DFT results

Calculations on Na6MnI2Br6 (Fm-3m) with r2SCAN+U+rVV10 yield a nearest neighbours (Mn–Br) of 2.74 Å and a nearest neighbours (Na–I) of 3.02 Å.
With r²SCAN, we obtain for Zr2Ni3Si4 (Cmce) a nearest neighbours (Ni–Si) of 2.27 Å and a nearest neighbours (Zr–Si) of 2.78 Å.
With r²SCAN, we obtain for Mg2NbN3 (Cmc21) a nearest neighbours (Nb–N) of 1.90 Å and a nearest neighbours (Mg–N) of 2.08 Å.
With r²SCAN, we obtain for La2Ir2Al3 (C2/m) a nearest neighbours (Ir–Al) of 2.57 Å and a nearest neighbours (La–Ir) of 3.05 Å.
Calculations on C2H5AgN2O5 (P21) with r2SCAN+rVV10 yield a nearest neighbours (N–H) of 1.03 Å, a nearest neighbours (C–H) of 1.09 Å, a nearest neighbours (C–O) of 1.25 Å, a nearest neighbours (O–N) of 1.25 Å and a nearest neighbours (Ag–O) of 2.23 Å.
Calculations on Ba8IrPt2 (C2/m) with r²SCAN yield a nearest neighbours (Ba–Pt) of 2.98 Å and a nearest neighbours (Ba–Ir) of 3.02 Å.
With r2SCAN+rVV10, we obtain for Ag7SbTe6 (R3) a nearest neighbours (Ag–Te) of 2.79 Å, a nearest neighbours (Ag–Ag) of 2.82 Å and a nearest neighbours (Sb–Te) of 3.04 Å.
Calculations on RbKLi2Te2 (P4mm) with r2SCAN+rVV10 yield a nearest neighbours (Li–Te) of 2.86 Å, a nearest neighbours (K–Li) of 3.54 Å and a nearest neighbours (Rb–Li) of 3.60 Å.
Calculations on V2WTe6 (C2/m) with r2SCAN+rVV10 yield a nearest neighbours (V–Te) of 2.62 Å and a nearest neighbours (W–Te) of 2.75 Å.
With r²SCAN, we obtain for Ti2NbGa (P4/mmm) a nearest neighbours (Ti–Ga) of 2.79 Å and a nearest neighbours (Ti–Nb) of 2.79 Å.
With r²SCAN, we obtain for TaNi5Al4 (P4/mmm) a nearest neighbours (Ni–Al) of 2.45 Å and a nearest neighbours (Ta–Ni) of 2.70 Å.
Calculations on La8Au2Al (Imm2) with r²SCAN yield a nearest neighbours (La–Au) of 3.05 Å, a nearest neighbours (La–La) of 3.23 Å and a nearest neighbours (La–Al) of 3.24 Å.
With r2SCAN+rVV10, we obtain for C14H13BrHgI2N4 (P-1) a nearest neighbours (C–H) of 1.08 Å, a nearest neighbours (C–N) of 1.32 Å, a nearest neighbours (C–C) of 1.37 Å, a nearest neighbours (C–Br) of 1.90 Å, a nearest neighbours (Hg–N) of 2.32 Å and a nearest neighbours (Hg–I) of 2.73 Å.
With r2SCAN+rVV10, we obtain for C10H12F4I2N2O2 (P21/c) a nearest neighbours (C–H) of 1.08 Å, a nearest neighbours (O–N) of 1.29 Å, a nearest neighbours (C–F) of 1.35 Å, a nearest neighbours (C–N) of 1.37 Å and a nearest neighbours (C–I) of 2.19 Å.
Calculations on HfPdCuIn (F-43m) with r²SCAN yield a nearest neighbours (Hf–Cu) of 2.80 Å, a nearest neighbours (Hf–Pd) of 2.80 Å and a nearest neighbours (Pd–In) of 2.80 Å.
With r²SCAN, we obtain for La6Rh2Sn (C2/m) a nearest neighbours (La–Rh) of 2.53 Å and a nearest neighbours (La–Sn) of 3.42 Å.
Calculations on K2Pa(PO4)2 (P-3) with r²SCAN yield a nearest neighbours (P–O) of 1.51 Å, a nearest neighbours (Pa–O) of 2.28 Å and a nearest neighbours (K–O) of 2.61 Å.
Calculations on La3YIr2 (C2/m) with r²SCAN yield a nearest neighbours (Y–Ir) of 2.80 Å and a nearest neighbours (La–Ir) of 2.84 Å.
Calculations on Mn3ZnN antiperovskite with r²SCAN yield a nearest neighbours (Mn–N) of 1.97 Å and a nearest neighbours (Mn–Zn) of 2.79 Å.
Calculations on MnRhO4 (Cmmm) with r2SCAN+U yield a nearest neighbours (Mn–O) of 1.89 Å and a nearest neighbours (Rh–O) of 1.95 Å.
With r2SCAN+U, we obtain for K3Pu(BO3)2 (C2/m) a nearest neighbours (B–O) of 1.38 Å, a nearest neighbours (Pu–O) of 2.37 Å and a nearest neighbours (K–O) of 2.68 Å.
Calculations on Sc5Ni4Al (P4/mmm) with r²SCAN yield a nearest neighbours (Sc–Ni) of 2.70 Å and a nearest neighbours (Sc–Al) of 2.95 Å.
Calculations on Cs2PbNp2Se6 (C2/m) with r2SCAN+rVV10 yield a nearest neighbours (Np–Se) of 2.84 Å, a nearest neighbours (Pb–Se) of 3.07 Å and a nearest neighbours (Cs–Se) of 3.59 Å.
With r²SCAN, we obtain for Gd2HgPb3 (Cmmm) a nearest neighbours (Gd–Pb) of 3.24 Å, a nearest neighbours (Pb–Pb) of 3.24 Å and a nearest neighbours (Hg–Pb) of 3.26 Å.